First-principles data

Crystal & Symmetry & System & Functional & Remark & Result \\
\hline
H-covered Si(001)-2×1 & - & reaction GeH3(g) + H* → GeH4(g) (abstraction by a radical) at a surface Ge atom next to Si, 2.36 nm² cell & RPBE//r²SCAN+rVV10 & r2SCAN+rVV10 missed its lab check on barriers; a barrierless path may exist & activation barrier (from the adsorbed state) 0.01 eV; transition-state energy (relative to the separated reactants) 0.13 eV; reverse barrier (from the adsorbed products) 0.63 eV; overall barrier (largest rise from any state to a later one, desorption included) 0.13 eV \\
charge-compensated Y-doped tetragonal HfO2 (P42/nmc) with Y on 12.5% of cation sites and vacancies on 3.12% of O sites & - & epitaxially strained to the (001) plane of the polar phase at -2% biaxial strain, in its own lowest-energy orientation, single Hf28Y4O62 SQS & HSE06 on r²SCAN+rVV10 geometries & not checked against measurements; the tetragonal cell is distorted, and is tetragonal only on average & theoretical band gap (counting any defect levels) 5.98 eV \\
amorphous Ga-Zn oxide (Ga:Zn = 5:1) & - & Ga atom (with a share of the trapped electrons; neighbours O at 1.92, 1.92, 2.11 and 2.27 Å; nearest metal Ga at 2.43 Å; 1.69 Å from the defect) at an O vacancy holding one H (charge -1; as H on metal; the missing O was bonded to 3 Ga and 1 Zn; nearest metals Ga at 1.6 Å, Ga at 1.7 Å, Ga at 2.3 Å, Zn at 2.6 Å and Ga at 3.4 Å) & LAK ΔSCF on r²SCAN geometries & not checked against measurements; a learned potential made the glass; metals trap two of the electrons; without the cell's charged background, about 0.2 eV higher per unit of positive charge & core-level Ga 2p binding-energy shift (relative to its element's mean in the defect-free film) -0.68 eV \\
surface reaction SiHCl2_ads → SiCl2_ads + H_ads on single-crystal Rh(100) & - & - & rev-vdW-DF2 & the saddle is mainly another motion than the bond's breaking & Si-H distance in the transition state (breaking bond) 1.51 Å; magnitude of the transition state's imaginary frequency (rigid slab) 57 cm-1; net Bader charge on the adsorbate in the transition state 0.08 e; zero-point correction to the forward barrier -0.02 eV \\
an O vacancy with added N near the interface of amorphous HfO2 on monolayer WS2 & - & 1.1 Å into the amorphous HfO2 from interface 1 & HSE06+D3(BJ) & one site in one model; the defect moves or rebonds away from this site & net spin moment (charge state +3) 0.00 μB; length of the N atom's shortest bond, to O (charge state +3) 1.430 Å; intrinsic atomic orbital (IAO) charge of the N atom (charge state +3) -0.14 e \\
ordered AlSb0.75As0.25 & P-43m & Pt(i) defect, ordered phase of the alloy & HSE06 & a lower state may be missing; spin-orbit coupling matters here, and is left out; less sure for a partly filled d or f shell; a charge may not be stable; this method missed its lab check & transition level above valence band (+1/0) 0.09 eV; transition level below conduction band (+1/0) 1.33 eV \\
amorphous In2O3 with one added Ag atom & - & charge state +1, averaged over cells & DD-PBE0 on r²SCAN geometries & not checked against measurements; a learned potential made the glass; a lower path may be missing & barrier to migrate 10 Å from its lowest site 1.77 eV \\
additional H atom adsorbed on the Si-terminated (111) surface of CoSi2 carrying 8.1 preadsorbed H per nm² & - & A = 1.49 nm² & rev-vdW-DF2 & the layer has a lower arrangement that the search missed & shortest bond from adsorbate H to surface Co 1.61 Å; shortest bond from adsorbate H to surface Si 1.72 Å \\
Ir(111), with a quarter layer of O in fcc hollows (2×2) & - & C atom (bonded to 2 O and C) of intact adsorbed EtCOOH, coverage 0.98 per nm² & PBEsol ΔSCF on r²SCAN+rVV10 geometries & not checked against measurements; at best metastable, as a reacted form is lower & core-level C 1s binding-energy shift (relative to C bonded to 2 O and C in gaseous EtCOOH, after adding the adsorbate-free surface's work function) -1.59 eV \\
monoclinic HfO2 & P21/c & C on O's site next to Sn on Hf's site, on the O site with 3 Hf neighbours at a mean 2.08 Å, net spin 0 μB at charge +2 and 1 μB at charge +1, in a metastable form at charge +2 & HISS & one charge is never the lowest (negative U) & mass-weighted displacement ΔQ between the charge states (+2/+1) 2.90 amu^½ Å; largest displacement of an atom between the charge states (+2/+1) 0.21 Å \\
the aqueous cleavage of the Si-O bond of Si(CH3)(OH)2-OSiH3 (a cluster model of a low-k organosilicate) by water & - & no further explicit waters, etchant at 1 mol/L, associative path & LC-ωPBE-D3(BJ)/SMD//B3LYP-D4 & this method missed its lab check & Gibbs energy barrier at 25 °C (largest rise from the reactants or any minimum reached first) 153.4 kJ/mol; log10 of the Eyring rate per bond in s⁻¹ (25 °C, in pure water) -14.1 \\
amorphous Ga-Zn-O with Ga:Zn = 2:1 & - & O atom (bonded to 3 Ga; 3.26 Å from the defect) at an O vacancy (charge +2; the missing O was bonded to 2 Ga and 1 Zn; nearest metals Ga at 1.9 Å, Ga at 2.1 Å, Zn at 2.5 Å, Ga at 3.4 Å and Ga at 3.5 Å) & r2SCAN & such values missed their lab check; a learned potential made the glass & quadrupole coupling C_Q of ¹⁷O 5.08 MHz; field-gradient asymmetry η 0.18 \\
a shorted capacitor of tetragonal (P4mm) PbZr0.5Ti0.5O3 (001) between Ag(001) electrodes & - & 16 cation planes thick, ending in (Zr,Ti)O2 below and PbO above, ordered alloy, fcc Ag strained to fit the film, single domain, polarized away from the top interface & r²SCAN+rVV10 & not checked against measurements; an interface reacted & out-of-plane electric field in the film (negative if it opposes the polarization) -3.8 MV/cm \\
CH3CH(CH2)CH3 adsorbed on Al-terminated θ-CuAl2(001) precovered with 2.7 (Cp) per nm² & - & 1.83 nm² cell & r²SCAN+rVV10//rev-vdW-DF2 & the same calculation in rev-vdW-DF2 missed its lab check on clean surfaces; the layer rearranges into a higher form than its reference, and a lower one may exist; the clean surface's cell may differ in width & change in adsorption energy from the clean surface (positive if weaker) 0.92 eV \\
InGaZnO4 (R3m) with Se on 11.1% of the Ga sites (1.4×10²¹ cm⁻³) & - & crystal with Ga and Zn in separate layers, periodic array of neutral dopants, at the undoped r2SCAN lattice, site symmetry m, no spin-orbit coupling & HSE06 on r²SCAN geometries & not checked against measurements; another form is close in energy, and other methods may prefer it & shift on doping of the lowest level into which the valence band edge splits (minority spin) -0.100 eV; spectral weight of the lowest level into which the valence band edge splits (minority spin) 18 %; shift on doping of the second-lowest level into which the valence band edge splits (minority spin) 0.007 eV; spectral weight of the second-lowest level into which the valence band edge splits (minority spin) 72 % \\
cubic Sc2O3 & Ia-3 & vacancy of Sc next to interstitial H, charge 0, C1 symmetry, local vibrational mode: the 2nd highest of 4, a bend or wag of H across its bond to O & r2SCAN & - & harmonic wavenumber 889 cm-1; harmonic wavenumber (¹⁸O in place of ¹⁶O at an O 0.98 Å from the defect's H) 887 cm-1 \\
rutile GeO2 & - & Pt(i) defect & r²SCAN with HSE06 band edges & a lower state may be missing; spin-orbit coupling matters here, and is left out; less sure for a partly filled d or f shell; an unsure finite-size correction; a charge may not be stable; the host's gap may be too narrow & transition level above valence band (+4/+3) 1.56 eV; transition level below conduction band (+4/+3) 2.20 eV; transition level above valence band (+3/+2) 1.71 eV; transition level below conduction band (+3/+2) 2.05 eV \\
gas-phase ligand exchange Rh(EtCp)(cod) + AlCl3 → Rh(cod)Cl + Al(EtCp)Cl2 & - & cod: 1,5-cyclooctadiene & transition-state theory with Eckart tunneling on PW6B95-D3(BJ)//ωB97X-D3(BJ) & not checked against measurements; in ωB97M-V at 300 °C it's limited by the products' separation, so only an upper bound; overstated, as the saddle lies below the reactants & log10 of the rate constant in cm³ molecule⁻¹ s⁻¹ (100 °C, high-pressure limit) -23.9; log10 of the rate constant in cm³ molecule⁻¹ s⁻¹ (200 °C, high-pressure limit) -20.5; log10 of the rate constant in cm³ molecule⁻¹ s⁻¹ (300 °C, high-pressure limit) -18.3; log10 of the rate constant in cm³ molecule⁻¹ s⁻¹ (400 °C, high-pressure limit) -16.7 \\
GaAs(110) with Ga-OH and As-H surface groups, one on each top Ga and As atom & - & reaction O-H* + Hf(NMe2)4 → O-Hf(NMe2)3* + HNMe2 (first ligand exchange), surface supercell of 1.35 nm² & r²SCAN+rVV10 & this method missed its lab check on barriers; a barrierless path may exist; a lower path may exist; a more strongly bound state lies off this path & activation barrier (from the adsorbed state) 0.05 eV \\
amorphous Ga-Zn-O with Ga:Zn = 1:2 & - & Zn atom (bonded to 3 O and 1 H; to 4 O without the defect; 1.99 Å from the defect) at an O vacancy holding two H (charge 0; as two H on metals; the missing O was bonded to 1 Ga and 3 Zn; nearest metals Ga at 1.7 Å, Zn at 2.2 Å, Zn at 2.4 Å, Zn at 2.5 Å and Zn at 3.3 Å) & r2SCAN & such values missed their lab check; a learned potential made the glass; includes a lasting rearrangement of the glass & quadrupole coupling C_Q of ⁶⁷Zn 43.0 MHz; field-gradient asymmetry η 0.18 \\
amorphous In-Ga-Zn-O (In:Ga:Zn = 5:1:3) & - & In atom (bonded to 6 O and 1 H; to 5 O without the defect; 1.92 Å from the defect) at an O vacancy holding one H (charge +1; as H on metal; the missing O was bonded to 2 In and 2 Zn; nearest metals In at 1.9 Å, Zn at 2.0 Å, Zn at 2.4 Å, In at 2.6 Å and Ga at 3.5 Å) & LAK on r²SCAN geometries & such values missed their lab check, which had only other elements; a learned potential made the glass & quadrupole coupling C_Q of ¹¹⁵In -162 MHz \\
pyridine/clean GaP(110) & - & non-dissociative adsorption, θ = 0.80 nm⁻² & r²SCAN+rVV10 & - & deformation energy of the surface 0.23 eV; deformation energy of the adsorbate 0.02 eV; interaction energy of the deformed adsorbate and surface -1.70 eV; nonlocal dispersion term of the adsorption energy -0.31 eV \\
amorphous In-Ga-Zn oxide (In:Ga:Zn = 2:3:1) & - & Ga atom (neighbours O at 1.84, 1.86 and 1.93 Å; H at 1.58 Å; nearest metal In at 2.90 Å; 1.58 Å from the defect) at an O vacancy with one H 6.0 Å away (charge -1; as H on metal; the missing O was bonded to 1 In and 2 Ga; the metals nearest to the vacant site are In at 2.0 Å, Zn at 2.3 Å, Ga at 2.5 Å, Ga at 3.0 Å and In at 3.1 Å) & LAK ΔSCF on r²SCAN geometries & not checked against measurements; a learned potential made the glass; it may ionize in a larger cell; metals trap two of the electrons, and in HSE06 such forms are almost never as stable as charge +1; without the cell's charged background, about 0.2 eV higher per unit of positive charge & core-level Ga 2p binding-energy shift (relative to its element's mean in the defect-free film) 0.15 eV \\
BAs (F-43m) with 6.25% of the B atoms replaced by Be (2.3×10²¹ cm⁻³) & - & periodic dopants in charge state q = 0, undoped lattice parameters from r2SCAN, w/o SOC & r2SCAN & the same calculation in HSE06 missed its lab check & theoretical change in the band gap (undoped host with as many holes in jellium) 0.038 eV; optical effective mass (undoped host with as many holes in jellium) 0.381 m_e; unscreened plasma energy (undoped host with as many holes in jellium) 2.87 eV \\